gaseous HfO2, name: hafnium dioxide | ωB97X-D3(BJ) | Hirshfeld charge on the Hf atom 1.07 e | Hirshfeld charge on each O atom -0.54 e
gaseous HfOF⁻, singlet, anion of: fluorooxohafnium | ωB97X-D3(BJ) | Hirshfeld charge on the Hf atom -0.05 e | Hirshfeld charge on the O atom -0.60 e | Hirshfeld charge on the F atom -0.35 e
gaseous HfF4(SMe2), name: (dimethyl sulfide)tetrafluorohafnium | ωB97X-D3(BJ) | Hirshfeld charge on the Hf atom 0.85 e | Hirshfeld charge on each F atom -0.29 e | Hirshfeld charge on the dimethyl sulfide ligand 0.29 e
gaseous HfCl(NH2)⁻, doublet, anion of: amidochlorohafnium | ωB97X-D3(BJ) | Hirshfeld charge on the Hf atom -0.26 e | Hirshfeld charge on the Cl atom -0.41 e | Hirshfeld charge on the amido ligand -0.33 e | Hirshfeld spin population on the Hf atom 0.98 | Hirshfeld spin population on the Cl atom 0.01 | Hirshfeld spin population on the amido ligand 0.01
gaseous HfCp2Br2⁺, doublet, cation of: dibromobis(cyclopentadienyl)hafnium | ωB97X-D3(BJ) | Hirshfeld charge on the Hf atom 0.47 e | least positive Hirshfeld charge on one cyclopentadienyl ligand 0.35 e | most positive Hirshfeld charge on one cyclopentadienyl ligand 0.41 e | Hirshfeld charge on each Br atom -0.12 e | Hirshfeld spin population on the Hf atom 0.00 | lowest Hirshfeld spin population on one cyclopentadienyl ligand 0.36
gaseous HfF3(NH3)⁻, singlet, anion of: amminetrifluorohafnium | ωB97X-D3(BJ) | Hirshfeld charge on the Hf atom 0.00 e | least positive Hirshfeld charge on one F atom -0.37 e | most positive Hirshfeld charge on one F atom -0.35 e | Hirshfeld charge on the ammine ligand 0.08 e
gaseous Hf(NEt2)4, name: tetrakis(diethylamido)hafnium | ωB97X-D3(BJ) | Hirshfeld charge on the Hf atom 0.66 e | least positive Hirshfeld charge on one diethylamido ligand -0.17 e | most positive Hirshfeld charge on one diethylamido ligand -0.16 e
gaseous HfCl2(OH)2, name: dichlorodihydroxohafnium | ωB97X-D3(BJ) | Hirshfeld charge on the Hf atom 0.78 e | Hirshfeld charge on each Cl atom -0.22 e | Hirshfeld charge on each hydroxo ligand -0.17 e
gaseous HfHCl2⁺, singlet, cation of: dichlorohydridohafnium | ωB97X-D3(BJ) | Hirshfeld charge on the Hf atom 1.12 e | Hirshfeld charge on the H atom -0.10 e | Hirshfeld charge on each Cl atom -0.01 e
gaseous HfH2Cl2, name: dichlorodihydridohafnium | ωB97X-D3(BJ) | Hirshfeld charge on the Hf atom 0.68 e | Hirshfeld charge on each H atom -0.17 e | Hirshfeld charge on each Cl atom -0.17 e
gaseous HfH2Cl2⁻, doublet, anion of: dichlorodihydridohafnium | ωB97X-D3(BJ) | Hirshfeld charge on the Hf atom 0.20 e | Hirshfeld charge on each H atom -0.25 e | Hirshfeld charge on each Cl atom -0.35 e | Hirshfeld spin population on the Hf atom 0.89 | Hirshfeld spin population on each H atom 0.02 | Hirshfeld spin population on each Cl atom 0.03
gaseous Hf(NMe2)3(OEt)⁺, doublet, cation of: tris(dimethylamido)(ethoxo)hafnium | ωB97X-D3(BJ) | Hirshfeld charge on the Hf atom 0.78 e | least positive Hirshfeld charge on one dimethylamido ligand -0.05 e | most positive Hirshfeld charge on one dimethylamido ligand 0.40 e | Hirshfeld charge on the ethoxo ligand -0.12 e | Hirshfeld spin population on the Hf atom 0.00 | lowest Hirshfeld spin population on one dimethylamido ligand 0.01
gaseous HfMe(OMe)⁻, doublet, anion of: methoxo(methyl)hafnium | ωB97X-D3(BJ) | Hirshfeld charge on the Hf atom -0.19 e | Hirshfeld charge on the methyl ligand -0.44 e | Hirshfeld charge on the methoxo ligand -0.38 e | Hirshfeld spin population on the Hf atom 0.98 | Hirshfeld spin population on the methyl ligand 0.02 | Hirshfeld spin population on the methoxo ligand 0.00
gaseous HfCl4(C2H4)⁺, doublet, in loosely held pieces, cation of: tetrachloro(ethylene)hafnium | ωB97X-D3(BJ) (remark: DFT may falsely share the charge between the ion's pieces) | Hirshfeld charge on the Hf atom 0.72 e | least positive Hirshfeld charge on one Cl atom -0.12 e | most positive Hirshfeld charge on one Cl atom 0.01 e | Hirshfeld spin population on the Hf atom 0.02 | lowest Hirshfeld spin population on one Cl atom 0.00 | highest Hirshfeld spin population on one Cl atom 0.23
gaseous HfMeF2⁺, singlet, cation of: difluoro(methyl)hafnium | ωB97X-D3(BJ) | Hirshfeld charge on the Hf atom 1.38 e | Hirshfeld charge on the methyl ligand 0.00 e | Hirshfeld charge on each F atom -0.19 e
gaseous Hf(NMe2)(OH)2⁻, singlet, anion of: (dimethylamido)dihydroxohafnium | ωB97X-D3(BJ) | Hirshfeld charge on the Hf atom 0.07 e | Hirshfeld charge on the dimethylamido ligand -0.35 e | Hirshfeld charge on each hydroxo ligand -0.36 e